First-principles data

LDA predicts that a sheet of In3GaSe3S (-2.4% biaxial strain in its plane) (remark: doubtful) has a conduction band minimum below the vacuum level of 4.17 eV.